{"compound": "cubic Cu", "space_group": "Fm3̄m", "system": "Os substituting for Cu at the (111) coherent twin boundary", "method": "PBEsol on r²SCAN geometries", "remark": "not checked against measurements", "segregation energy (on the site nearest the fault plane, negative if bound) [eV]": 0.032, "segregation energy (on the lowest site near the fault, negative if bound) [eV]": -0.017}
{"compound": "cubic Ru", "space_group": "Fm3̄m", "system": "Pb_Ru at the ISF on the (111) plane", "method": "PBEsol on rescaled r²SCAN geometries (VASP)", "remark": "not checked against measurements; the reference site may not be converged", "segregation energy (on the site nearest the fault plane, negative if bound) [eV]": 0.977, "segregation energy (on the lowest site near the fault, negative if bound) [eV]": -0.075}
{"compound": "InN", "space_group": "P63mc", "system": "interstitial Cu at the I2 stacking fault on (0001), charge +1", "method": "PBEsol on r²SCAN geometries", "remark": "not checked against measurements", "segregation energy (on the lowest site in the fault, negative if bound, from the side of the polar fault on which the guest's energy is lower) [eV]": -0.086}
{"compound": "cubic GaSb", "space_group": "F4̄3m", "system": "helium interstitial at a coherent twin boundary (CTB) lying on (111), twinned by rotation, not reflection, net charge 0", "method": "r2SCAN meta-GGA", "remark": "not checked against measurements", "segregation energy (on the lowest site in the fault, negative if bound) [eV]": -0.138}
{"compound": "cubic Pt", "space_group": "Fm3̄m", "system": "Si_Pt at the ISF on the (111) plane", "method": "RPBE on r²SCAN geometries", "remark": "not checked against measurements; a lower structure may be missing; may be too low, as whole planes slid", "segregation energy (on the site nearest the fault plane, negative if bound) [eV]": -0.579}
{"compound": "Si", "space_group": "Fd-3m", "system": "interstitial Pd at the intrinsic stacking fault on (111), charge 0", "method": "r²SCAN (VASP)", "remark": "not checked against measurements", "segregation energy (on the lowest site in the fault, negative if bound) [eV]": -0.140}
{"compound": "cubic Ir", "space_group": "Fm3̄m", "system": "Y_Ir at the ISF on the (111) plane", "method": "PBEsol on r²SCAN geometries", "remark": "not checked against measurements", "segregation energy (on the site nearest the fault plane, negative if bound) [eV]": -0.409}
{"compound": "hexagonal Ti", "space_group": "P6₃/mmc", "system": "Cr_Ti at the (0001) I2 stacking fault", "method": "PBEsol on r²SCAN geometries", "remark": "not checked against measurements; this method finds another magnetic state", "segregation energy (on the site nearest the fault plane, negative if bound) [eV]": -0.006, "segregation energy (on the lowest site near the fault, negative if bound) [eV]": -0.079}
{"compound": "Al", "space_group": "Fm-3m", "system": "Mg on Al's site at the coherent twin boundary on (111)", "method": "PBEsol on rescaled r²SCAN geometries (VASP)", "remark": "not checked against measurements", "segregation energy (on the site nearest the fault plane, negative if bound) [eV]": 0.010, "segregation energy (on the lowest site near the fault, negative if bound) [eV]": -0.029}
{"compound": "N in place of one Ti atom 2.2 Å below the TiN(100) surface", "system": "structural relaxation displaces nitrogen from the site", "method": "rev-vdW-DF2", "remark": "this method missed its lab check on pure metals; reference state: run without spin, though it may be magnetic", "segregation energy (from the like site 4.2 Å deep, negative if this site is favored) [eV]": -2.50}
{"compound": "single Ti-for-Si substitution 0.6 Å beneath the terminating Ni layer of δ-Ni₂Si(100)", "system": "indexed with b < a < c", "method": "BEEF-vdW on rescaled rev-vdW-DF2 geometries", "remark": "the same calculation in rev-vdW-DF2 missed its lab check on pure metals", "segregation energy (from the like site 3.5 Å deep, negative if this site is favored) [eV]": 0.19}
{"compound": "SiC", "space_group": "P63mc", "system": "S on C's site at the triple Shockley stacking fault (5,3) on (0001), 4H polytype, Zhdanov numbers counted towards the Si face, charge 0", "method": "r²SCAN (VASP)", "remark": "not checked against measurements; the charge may not stay on the guest; a lower structure may be missing", "segregation energy (on the site nearest the fault plane, negative if bound, from the bulk's hexagonal site) [eV]": -0.403, "segregation energy (on the lowest site near the fault, negative if bound, from the bulk's hexagonal site) [eV]": -0.818}
{"compound": "cubic Ge", "space_group": "Fd3̄m", "system": "Ga substituting for Ge at the (111) coherent twin boundary, q = 0, including its carrier, as in heavily doped material", "method": "HSE06 on r²SCAN geometries (VASP)", "remark": "not checked against measurements; the cell has little or no gap", "segregation energy (on the site nearest the fault plane, negative if bound) [eV]": -0.008, "segregation energy (on the lowest site near the fault, negative if bound) [eV]": -0.004}
{"compound": "W", "space_group": "Im-3m", "system": "Ti on W's site at the top of the slip by 1/2[11-1] on (112)", "method": "RPBE on r²SCAN geometries", "remark": "not checked against measurements", "segregation energy (on the site nearest the fault plane, negative if bound) [eV]": 0.087}
{"compound": "Zr substituting for one Ni atom at a depth of 0.3 Å in Ni/Si-terminated NiSi(111)", "system": "axis convention b < a < c, Zr relaxes away from the substitutional site", "method": "rev-vdW-DF2", "remark": "this method missed its lab check on pure metals; a host atom moved far off its site; reference state: metastable, as a structure with a displaced host atom lies lower", "segregation energy (from the like site 4.0 Å deep, negative if this site is favored) [eV]": -1.97}
{"compound": "cubic InP", "space_group": "F4̄3m", "system": "Te_P at the ISF on the (111) plane, in the q = +1 charge state", "method": "r²SCAN (VASP)", "remark": "not checked against measurements; uncertain by about 0.005 eV from the potential step across the fault", "segregation energy (on the site nearest the fault plane, negative if bound, from the side of the polar fault on which the guest's energy is lower) [eV]": 0.005, "segregation energy (on the lowest site near the fault, negative if bound, from the side of the polar fault on which the guest's energy is lower) [eV]": -0.009}
{"compound": "cubic ScAl₃", "space_group": "Pm3̄m", "system": "substitutional W on the Al sublattice at an anti-phase boundary on (111), 1/2[11̄0] translation across the fault plane", "method": "PBEsol on rescaled r²SCAN geometries (VASP)", "remark": "not checked against measurements", "segregation energy (on the site nearest the fault plane, negative if bound) [eV]": -0.044, "segregation energy (on the lowest site near the fault, negative if bound) [eV]": -0.913}
{"compound": "cubic Rh", "space_group": "Fm3̄m", "system": "Mo_Rh at the ISF on the (111) plane", "method": "PBEsol on r²SCAN geometries", "remark": "not checked against measurements", "segregation energy (on the site nearest the fault plane, negative if bound) [eV]": -0.165}
{"compound": "cubic Au", "space_group": "Fm3̄m", "system": "Ni_Au at the ISF on the (111) plane", "method": "PBEsol on r²SCAN geometries", "remark": "not checked against measurements; this method finds another magnetic state", "segregation energy (on the site nearest the fault plane, negative if bound) [eV]": 0.078, "segregation energy (on the lowest site near the fault, negative if bound) [eV]": 0.005}
{"compound": "S in place of one Si atom 2.6 Å below the Si-terminated MnP-type RhSi(011) surface", "system": "axes b < a < c", "method": "r²SCAN+rVV10 on rescaled rev-vdW-DF2 geometries", "remark": "the same calculation in rev-vdW-DF2 missed its lab check on pure metals; reference state: run without spin, though it may be magnetic", "segregation energy (from the like site 4.2 Å deep, negative if this site is favored) [eV]": 0.42}
{"compound": "substitutional Sb at the Zr site 1.1 Å below the Si-terminated ZrSi₂(021) surface", "system": "axes c < a < b, Sb relaxes off the site", "method": "rev-vdW-DF2", "remark": "this method missed its lab check on pure metals; reference state: metastable, as a structure with a displaced host atom lies lower", "segregation energy (from the like site 4.6 Å deep, negative if this site is favored) [eV]": -1.96}
{"compound": "Sn in place of one Co atom 3.0 Å below the Co/Si-terminated CoSi(100) surface", "method": "r²SCAN+rVV10 on rescaled rev-vdW-DF2 geometries", "remark": "the same calculation in rev-vdW-DF2 missed its lab check on pure metals; the slab may have a lower magnetic state; metastable, as a structure with a displaced host atom lies over 1 eV lower", "segregation energy (from the like site 4.3 Å deep, negative if this site is favored) [eV]": -0.86}
{"compound": "orthorhombic TiSi₂", "space_group": "Fddd", "system": "tungsten on the titanium sublattice at the (001) stacking fault, 1/4[110] translation, with b the shortest axis and c the longest", "method": "RPBE on r²SCAN geometries", "remark": "not checked against measurements", "segregation energy (on the site nearest the fault plane, negative if bound) [eV]": -0.082}
{"compound": "RuAl", "space_group": "Pm-3m", "system": "W on Al's site at the antiphase boundary on (112), with a shift of 1/2[11-1], after sliding sideways from the ideal structure", "method": "r2SCAN meta-GGA", "remark": "not checked against measurements; may be too low, as whole planes slid", "segregation energy (on the site nearest the fault plane, negative if bound) [eV]": 0.474, "segregation energy (on the lowest site near the fault, negative if bound) [eV]": 0.395}